## bare W(110), reaction Mo(C6H6)2 → Mo(C6H6)* + C6H6* at a full inhibitor layer of butanethiol (bound by BuSH → C4H9S* + ½ H2; 6.1 per nm²), less one molecule per cell,, 1.48 nm² cell, gas at 10 Pa
transition-state theory on optB88-vdW//r2SCAN+rVV10 results
remark: not checked against measurements; a structure isn't fully relaxed; from a constrained structure, not a true saddle; the final products' energy is unknown; the inhibitors move aside, over an unknown barrier; the reference layer relaxed to a lower form; the top may be a constrained point on the way into the layer; with estimated vibrations
log10 of the net rate per site in s⁻¹ at 150 °C, ignoring competing reactions: -61.9
log10 of the net rate per site in s⁻¹ at 250 °C, ignoring competing reactions: -50.2
log10 of the net rate per site in s⁻¹ at 350 °C, ignoring competing reactions: -42.2

## pristine Mo(110), reaction Si(OH)(OtBu)3 → Si(OH)(OtBu)2* + OtBu* (Si(OH)(OtBu)3 = tris(tert-butoxy)(hydroxy)silane) at a full inhibitor layer of butanethiol (bound by BuSH → C4H9S* + ½ H2; 5.9 per nm²), less one molecule per cell,, 1.54 nm² slab cell, gas phase at 10 Pa
transition-state theory on optB88-vdW//r2SCAN+rVV10 results
remark: not checked against measurements; a structure isn't fully relaxed; a surface atom is drawn up, over an unknown barrier; from a constrained structure, not a true saddle; the final products' energy is unknown; the inhibitors move aside, over an unknown barrier; with estimated vibrations
log10 of the net rate per site in s⁻¹ at 150 °C, ignoring competing reactions: -90.3
log10 of the net rate per site in s⁻¹ at 250 °C, ignoring competing reactions: -73.8
log10 of the net rate per site in s⁻¹ at 350 °C, ignoring competing reactions: -62.6

## pristine TiN(100), reaction 2 PC6H6O3* → PC6H6O2* + PC6H5O3* + HO* at a full inhibitor layer of phenylphosphonic acid (bound by PhPO3H2 → PC6H6O3* + ½ H2; 4.5 per nm²), in-plane cell area 1.78 nm²
transition-state theory on rev-vdW-DF2//r2SCAN+rVV10 results
remark: r2SCAN+rVV10 missed its lab check on layers' densities and losses; a higher saddle may lie on the way; faster ways of decomposing weren't searched; other bonds change too; the product can fall back, so it assumes a further step that takes 1 s; the products may lie far above their lowest places; with estimated vibrations
log10 of the net rate per site in s⁻¹ at 150 °C, ignoring competing reactions: -14.9
log10 of the net rate per site in s⁻¹ at 250 °C, ignoring competing reactions: -11.9
log10 of the net rate per site in s⁻¹ at 350 °C, ignoring competing reactions: -9.9
log10 of the net rate per site in s⁻¹ at 450 °C, ignoring competing reactions: -8.4

## β-Si3N4(0001) with 6.0 OH and 6.0 NH per nm², carrying the product of O-H* + Mo(PhEt)2 → O-Mo(PhEt)(PhEt·H)*, reaction Mo(PhEt)(PhEt·H)* + H2 → MoH(PhEt)(PhEt·H)* + H* (with that H on an atom that held the fragment), 1.50 nm² cell, gas at 10 Pa
transition-state theory on rev-vdW-DF2//r2SCAN+rVV10 results
remark: not checked against measurements; a by-product's leaving isn't counted; a lower path may exist; a product has no bond to the surface, and might desorb; other bonds change too; the product can fall back, so it assumes a further step that takes 1 s; the reference surface relaxed to a lower form; the slab has a lower form; the surface rearranged as it relaxed
log10 of the net rate per site in s⁻¹ at 150 °C, ignoring competing reactions: -7.5
log10 of the net rate per site in s⁻¹ at 250 °C, ignoring competing reactions: -6.6
log10 of the net rate per site in s⁻¹ at 350 °C, ignoring competing reactions: -7.2
log10 of the net rate per site in s⁻¹ at 450 °C, ignoring competing reactions: -7.7

## bare cubic TaN(100), distorted, reaction Ta(NMe2)5 → Ta(NMe2)4* + NMe2* (Ta(NMe2)5 = pentakis(dimethylamido)tantalum) at a full inhibitor layer of bis(dimethylamino)dimethylsilane (bound by SiMe2(NMe2)2 → SiC4H12N* + C2H6N*; 1.3 per nm²), less one molecule per cell,, 1.54 nm² cell, gas at 10 Pa
transition-state theory on r2SCAN+rVV10 results
remark: not checked against measurements; from a constrained structure, not a true saddle; its electronic state is in doubt; the ideal slab's distortion is peculiar to this cell; the product can fall back, so it assumes a further step that takes 1 s; with estimated vibrations
log10 of the net rate per site in s⁻¹ at 150 °C, ignoring competing reactions: 1.6
log10 of the net rate per site in s⁻¹ at 250 °C, ignoring competing reactions: 1.5
log10 of the net rate per site in s⁻¹ at 350 °C, ignoring competing reactions: 0.4

## pristine Ru(0001), reaction Si(OH)(OtBu)3 → C12H27O4Si* + H* (by O-H scission; Si(OH)(OtBu)3 = tris(tert-butoxy)(hydroxy)silane) at a full inhibitor layer of butanethiol (bound by BuSH → C4H9S* + ½ H2; 5.7 per nm²), 1.57 nm² slab cell, gas phase at 10 Pa
transition-state theory on optB88-vdW//r2SCAN+rVV10 results
remark: not checked against measurements; a surface atom is drawn up, over an unknown barrier; from a constrained structure, not a true saddle; the final products' energy is unknown; with estimated vibrations
log10 of the net rate per site in s⁻¹ at 150 °C, ignoring competing reactions: -73.7
log10 of the net rate per site in s⁻¹ at 250 °C, ignoring competing reactions: -60.1
log10 of the net rate per site in s⁻¹ at 350 °C, ignoring competing reactions: -50.8

## amorphous SiO2 with 4.1 OH per nm², reaction [C7H17NO2Si]H* + Ru(EtCp)2 → [C7H17NO2Si]Ru(EtCp)* + EtCpH (Ru(EtCp)2 = bis(ethylcyclopentadienyl)ruthenium) at a full inhibitor layer of (3-aminopropyl)triethoxysilane (bound by APTES + H* → SiC7H18NO2* + C2H6O; 1.4 per nm²), 1.45 nm² cell, gas at 10 Pa
transition-state theory on ωB97M-V//r2SCAN+rVV10 results
remark: not checked against measurements; an unconfirmed saddle; one patch of a glass that a learned potential made; the separated products may be too high; the slab has a lower form; with estimated vibrations
log10 of the net rate per site in s⁻¹ at 150 °C, ignoring competing reactions: -29.9

## amorphous MoO3 slab with a surface OH density of 4.1 per nm², modeling the native oxide on molybdenum, reaction O-H* + Ru(tmm)(CO)3 → O-Ru(CO)3(tmm·H)* (Ru(tmm)(CO)3 = tricarbonyl(trimethylenemethane)ruthenium) at a full inhibitor layer of pyridine (bound by pyridine → C5H4N* + H*; 2.0 per nm²), 1.46 nm² slab cell, gas phase at 10 Pa
transition-state theory on rev-vdW-DF2//r2SCAN+rVV10 results
remark: not checked against measurements; a structure isn't fully relaxed; from a constrained structure, not a true saddle; its electronic state is in doubt; one patch of a glass that a learned potential made; the product can fall back, so it assumes a further step that takes 1 s; with estimated vibrations
log10 of the net rate per site in s⁻¹ at 150 °C, ignoring competing reactions: -6.2
log10 of the net rate per site in s⁻¹ at 250 °C, ignoring competing reactions: -7.6
log10 of the net rate per site in s⁻¹ at 350 °C, ignoring competing reactions: -8.5

## amorphous HfO2 with 6.7 OH per nm², reaction O-H* + HfCl4 → O-HfCl3* + HCl at a full inhibitor layer of pinacolborane (bound by HBpin + H* → BC6H12O2* + H2; 3.3 per nm²), 1.19 nm² cell, gas at 10 Pa
transition-state theory on optB88-vdW//r2SCAN+rVV10 results
remark: not checked against measurements; from a constrained structure, not a true saddle; includes a rearrangement of the surface; one patch of a glass that a learned potential made; other bonds change too; the separated products may be too high; the true top may be higher; with estimated vibrations
log10 of the net rate per site in s⁻¹ at 150 °C, ignoring competing reactions: -19.0
log10 of the net rate per site in s⁻¹ at 250 °C, ignoring competing reactions: -15.6
log10 of the net rate per site in s⁻¹ at 350 °C, ignoring competing reactions: -13.3

## bare Pt(111), reaction [C4H9S]* + MoCl5 → Cl* + [C4H9S]MoCl4 at a full inhibitor layer of butanethiol (bound by BuSH → C4H9S* + ½ H2; 5.4 per nm²), 1.67 nm² cell, gas at 10 Pa
transition-state theory on rev-vdW-DF2//r2SCAN+rVV10 results
remark: not checked against measurements; a lower path may exist; each molecule is taken to wait as the bound ion; from a constrained structure, not a true saddle; its electronic state is in doubt; the adsorbed precursor is ionized, so this holds only at about one per cell; the separated products may be too high; the top may be a constrained point on the way into the layer; with estimated vibrations
log10 of the net rate per site in s⁻¹ at 250 °C, ignoring competing reactions: -14.1
log10 of the net rate per site in s⁻¹ at 400 °C, ignoring competing reactions: -11.2
log10 of the net rate per site in s⁻¹ at 550 °C, ignoring competing reactions: -9.4

## pristine Co(0001), reaction Ru(PhEt)(Et-chd) → Ru(Et-chd)* + PhEt* (Ru(PhEt)(Et-chd) = (1-ethyl-1,4-cyclohexadiene)(ethylbenzene)ruthenium), 1.47 nm² slab cell, gas phase at 10 Pa
transition-state theory on r2SCAN+rVV10 results
remark: this method missed its lab check on sticking probabilities; crowded by its periodic images; from a constrained structure, not a true saddle; the adsorbed molecule has a nearly broken bond; with estimated vibrations
log10 of the net rate per site in s⁻¹ at 150 °C, ignoring competing reactions: 4.2
log10 of the net rate per site in s⁻¹ at 250 °C, ignoring competing reactions: 4.1
log10 of the net rate per site in s⁻¹ at 350 °C, ignoring competing reactions: 4.1
log10 of the net rate per site in s⁻¹ at 450 °C, ignoring competing reactions: 4.0

## amorphous Al2O3 with 7.2 OH per 100 Å² of surface, reaction O-H* + AlMe2(OiPr) → O-AlMe2* + iPrOH (AlMe2(OiPr) = isopropoxodimethylaluminium) at a full inhibitor layer of aniline (bound by aniline + OH* → C6H6N* + H2O; 4.5 per nm²), less one molecule per cell,, 1.11 nm² slab cell, gas phase at 10 Pa
transition-state theory on optB88-vdW//r2SCAN+rVV10 results
remark: not checked against measurements; from a constrained structure, not a true saddle; one patch of a glass that a learned potential made; the slab has a lower form; the top may be a constrained point on the way into the layer; with estimated vibrations
log10 of the net rate per site in s⁻¹ at 150 °C, ignoring competing reactions: -7.8
log10 of the net rate per site in s⁻¹ at 250 °C, ignoring competing reactions: -7.4
log10 of the net rate per site in s⁻¹ at 350 °C, ignoring competing reactions: -7.2

## amorphous InGaZnO4 with 6.9 OH per 100 Å² of surface, reaction O-H* + Ru(dmbd)(CO)3 → O-Ru(CO)3(dmbd·H)* (Ru(dmbd)(CO)3 = tricarbonyl(2,3-dimethylbutadiene)ruthenium), 1.16 nm² slab cell, gas phase at 10 Pa
transition-state theory on r2SCAN+rVV10 results
remark: this method missed its lab check on sticking probabilities; a lower path may exist; one patch of a glass that a learned potential made; the product can fall back, so it assumes a further step that takes 1 s; the slab has a lower form; with estimated vibrations
log10 of the net rate per site in s⁻¹ at 150 °C, ignoring competing reactions: -18.1
log10 of the net rate per site in s⁻¹ at 250 °C, ignoring competing reactions: -17.6
log10 of the net rate per site in s⁻¹ at 350 °C, ignoring competing reactions: -17.3
log10 of the net rate per site in s⁻¹ at 450 °C, ignoring competing reactions: -17.0

## pristine Cu(110), reaction MoO2Cl2 → MoO2Cl* + Cl* at a full inhibitor layer of aniline (bound by aniline → C6H6N* + ½ H2; 3.7 per nm²), less one molecule per cell,, 1.08 nm² slab cell, gas phase at 10 Pa
transition-state theory on optB88-vdW//r2SCAN+rVV10 results
remark: not checked against measurements; an upper limit; with estimated vibrations
log10 of the net rate per site in s⁻¹ at 250 °C, ignoring competing reactions: 4.2
log10 of the net rate per site in s⁻¹ at 400 °C, ignoring competing reactions: 4.1
log10 of the net rate per site in s⁻¹ at 550 °C, ignoring competing reactions: 1.6

## hydroxylated h-La2O3(0001) with 10.0 OH nm⁻², reaction O-H* + HfCl4 → O-HfCl3* + HCl at a full inhibitor layer of aniline (bound by aniline + OH* → C6H6N* + H2O; 3.3 per nm²), less one molecule per cell,, 1.20 nm² slab cell, gas phase at 10 Pa
transition-state theory on HSE06-D3(BJ)//r2SCAN+rVV10 results
remark: not checked against measurements; from a constrained structure, not a true saddle; the slab has a lower form; the surface has many forms, and lower ones may exist; the true top may be higher; with estimated vibrations
log10 of the net rate per site in s⁻¹ at 150 °C, ignoring competing reactions: 4.2
log10 of the net rate per site in s⁻¹ at 250 °C, ignoring competing reactions: 4.1
log10 of the net rate per site in s⁻¹ at 350 °C, ignoring competing reactions: 4.1

## Si(100)-(2×1), with one OH and one H on each dimer, and every OH on the same side of the row, reaction O-[C3H9Si]* + MoCl5 → O-MoCl4* + [C3H9Si]Cl at a full inhibitor layer of (dimethylamino)trimethylsilane (bound by SiMe3(NMe2) + H* → SiC3H9* + C2H7N; 3.4 per nm²), 1.18 nm² cell, gas at 10 Pa
transition-state theory on HSE06-D3(BJ)//r2SCAN+rVV10 results
remark: not checked against measurements; an electron may have moved between the precursor and the surface; from a constrained structure, not a true saddle; its electronic state is in doubt; the final products' energy is unknown; with estimated vibrations
log10 of the net rate per site in s⁻¹ at 250 °C, ignoring competing reactions: -38.6
log10 of the net rate per site in s⁻¹ at 400 °C, ignoring competing reactions: -30.1
log10 of the net rate per site in s⁻¹ at 550 °C, ignoring competing reactions: -24.6

## hydroxylated rutile SnO2(110), with 4.7 terminal OH and 4.7 bridging OH per nm², reaction O-H* + Ru(tmm)(CO)3 → O-Ru(CO)3(tmm·H)* (Ru(tmm)(CO)3 = tricarbonyl(trimethylenemethane)ruthenium), 1.29 nm² slab cell, gas phase at 10 Pa
transition-state theory on r2SCAN+rVV10 results
remark: this method missed its lab check on sticking probabilities; a lower path may exist; other bonds change too; sensitive to the slab's thickness; the product can fall back, so it assumes a further step that takes 1 s
log10 of the net rate per site in s⁻¹ at 150 °C, ignoring competing reactions: -10.9
log10 of the net rate per site in s⁻¹ at 250 °C, ignoring competing reactions: -11.4
log10 of the net rate per site in s⁻¹ at 350 °C, ignoring competing reactions: -11.8
log10 of the net rate per site in s⁻¹ at 450 °C, ignoring competing reactions: -12.1

## hydroxylated wurtzite ZnO(0001) (5.6 bridging OH/nm²), reaction O-H* + Ru(EtCp)2 → O-Ru(EtCp)* + EtCpH (Ru(EtCp)2 = bis(ethylcyclopentadienyl)ruthenium) at a full inhibitor layer of aniline (bound by aniline + OH* → C6H6N* + H2O; 4.9 per nm²), less one molecule per cell,, 1.44 nm² slab cell, gas phase at 10 Pa
transition-state theory on optB88-vdW//r2SCAN+rVV10 results
remark: not checked against measurements; from a constrained structure, not a true saddle; the final products' energy is unknown; the polar slab has an unscreened field; with estimated vibrations
log10 of the net rate per site in s⁻¹ at 150 °C, ignoring competing reactions: -57.5
log10 of the net rate per site in s⁻¹ at 250 °C, ignoring competing reactions: -46.8
log10 of the net rate per site in s⁻¹ at 350 °C, ignoring competing reactions: -39.5